Calculated properties

| Formula | Space group | Method | Result |
|---|---|---|---|
| Ni7Ti2O11 | C2/m | r2SCAN+U | maximum local magnetic moment 1.67 μ_B; volume magnetization μ_0M 0.00 T; FM stabilisation energy against the most favourable competing order -76.2 meV per magnetic atom |
| AsCrNa | P4/nmm, #129 | r2SCAN+rVV10 | maximum local magnetic moment 3.08 μ_B; volume magnetization μ_0M 0.00 T; absolute DOS spin polarization at E_F 0.0 %; FM stabilisation energy against the most favourable competing order -148.3 meV per magnetic atom |